At the r2SCAN+U+rVV10 level, Cs2CuMnBr6 (space group P4/nmm) shows a net magnetization of 0.16 T.
According to r2SCAN, BaTi2F11 (space group Ima2) has a net magnetization of 0.048 T.
At the r2SCAN level, Mn3Zr3S8 (space group R-3m) shows a net magnetization of 0.15 T and a spin polarization P at the Fermi energy of -12 %.
According to r2SCAN, Fe3Ni (space group P2/m) has a net magnetization of 2.29 T and a spin polarization P at the Fermi energy of -55 %.
At the r2SCAN+U+rVV10 level, Rb3TiCl6 (space group P-1) shows a net magnetization of 0.038 T.
At the r2SCAN level, Mn2Ni9Te (space group P4/mmm) shows a net magnetization of 1.03 T and a spin polarization P at the Fermi energy of -26 %.
At the r2SCAN+U level, NH4NiGa2(PO4)3·2H2O (space group C2/c) shows a net magnetization of 0.082 T.
According to r2SCAN+U, Pb2CoPuO6 (space group C2/m) has a net magnetization of 0.42 T.
According to r2SCAN+U, Sr2FeIrO6 (space group P2_1/c) has a net magnetization of 0.67 T and a spin polarization P at the Fermi energy of -100 %.
According to r2SCAN, Ca2LaRu (space group Pnma) has a net magnetization of 0.031 T and a spin polarization P at the Fermi energy of 18 %.
According to r2SCAN, Ba8InSn2 (space group Immm) has a net magnetization of 0.060 T and a spin polarization P at the Fermi energy of 28 %.
At the r2SCAN+U level, In2PuO6 (space group P4_2/mnm) shows a net magnetization of 0.19 T.